DFT results

Compound	Symmetry	Case	Functional	Result
orthorhombic CsWO2(AsO4)	No. 70	temperature: 300	Boltzmann equation in PBEsol	mean lattice thermal conductivity at 300 K by the Boltzmann equation in PBEsol 0.78 W/(m K); lattice thermal conductivity in its worst direction at 300 K by the Boltzmann equation in PBEsol 0.59 W/(m K); ratio of the best direction's lattice thermal conductivity to the worst's at 300 K by the Boltzmann equation in PBEsol 1.61; mean width of the phonons, as a share of their frequency, at 300 K by the Boltzmann equation in PBEsol 6.6 %; share of the lattice thermal conductivity that is tunnelling between modes at 300 K by the Boltzmann equation in PBEsol 48 %
trigonal RbZnAlP2	No. 156	temperature: 300	Boltzmann equation in PBEsol	mean lattice thermal conductivity at 300 K by the Boltzmann equation in PBEsol 4.82 W/(m K); lattice thermal conductivity in its worst direction at 300 K by the Boltzmann equation in PBEsol 1.98 W/(m K); ratio of the best direction's lattice thermal conductivity to the worst's at 300 K by the Boltzmann equation in PBEsol 3.15; mean width of the phonons, as a share of their frequency, at 300 K by the Boltzmann equation in PBEsol 1.7 %; share of the lattice thermal conductivity that is tunnelling between modes at 300 K by the Boltzmann equation in PBEsol 2 %
TaBO4	I41/amd	temperature: 300, grain: 20	Boltzmann equation in PBEsol	mean lattice thermal conductivity at 300 K by the Boltzmann equation in PBEsol 46.20 W/(m K); mean lattice thermal conductivity in grains of 20 nm at 300 K by the Boltzmann equation in PBEsol 8.71 W/(m K)
orthorhombic HfTiO4 (hafnium titanate)	No. 29	temperature: 300	Boltzmann equation in PBEsol	mean lattice thermal conductivity at 300 K by the Boltzmann equation in PBEsol 2.97 W/(m K); lattice thermal conductivity in its worst direction at 300 K by the Boltzmann equation in PBEsol 2.22 W/(m K); ratio of the best direction's lattice thermal conductivity to the worst's at 300 K by the Boltzmann equation in PBEsol 1.51; mean width of the phonons, as a share of their frequency, at 300 K by the Boltzmann equation in PBEsol 2.7 %; share of the lattice thermal conductivity that is tunnelling between modes at 300 K by the Boltzmann equation in PBEsol 21 %
monoclinic Zn2GaSbN4	No. 7	temperature: 300	Boltzmann equation in PBEsol	mean lattice thermal conductivity at 300 K by the Boltzmann equation in PBEsol 53.37 W/(m K); lattice thermal conductivity in its worst direction at 300 K by the Boltzmann equation in PBEsol 50.05 W/(m K); ratio of the best direction's lattice thermal conductivity to the worst's at 300 K by the Boltzmann equation in PBEsol 1.15; mean width of the phonons, as a share of their frequency, at 300 K by the Boltzmann equation in PBEsol 0.5 %; share of the lattice thermal conductivity that is tunnelling between modes at 300 K by the Boltzmann equation in PBEsol 0.0 %
orthorhombic Li4ZnWN4	No. 59	temperature: 300	Boltzmann equation in PBEsol	mean lattice thermal conductivity at 300 K by the Boltzmann equation in PBEsol 9.48 W/(m K); lattice thermal conductivity in its worst direction at 300 K by the Boltzmann equation in PBEsol 6.90 W/(m K); ratio of the best direction's lattice thermal conductivity to the worst's at 300 K by the Boltzmann equation in PBEsol 1.62; mean width of the phonons, as a share of their frequency, at 300 K by the Boltzmann equation in PBEsol 1.8 %; share of the lattice thermal conductivity that is tunnelling between modes at 300 K by the Boltzmann equation in PBEsol 4 %
orthorhombic CsScO2	No. 33	temperature: 300	Boltzmann equation in PBEsol	mean lattice thermal conductivity at 300 K by the Boltzmann equation in PBEsol 1.17 W/(m K); lattice thermal conductivity in its worst direction at 300 K by the Boltzmann equation in PBEsol 1.09 W/(m K); ratio of the best direction's lattice thermal conductivity to the worst's at 300 K by the Boltzmann equation in PBEsol 1.16; mean width of the phonons, as a share of their frequency, at 300 K by the Boltzmann equation in PBEsol 7.5 %; share of the lattice thermal conductivity that is tunnelling between modes at 300 K by the Boltzmann equation in PBEsol 41 %
tetragonal ScTaO4 (scandium tantalate)	No. 119	temperature: 300	Boltzmann equation in PBEsol	mean lattice thermal conductivity at 300 K by the Boltzmann equation in PBEsol 11.57 W/(m K)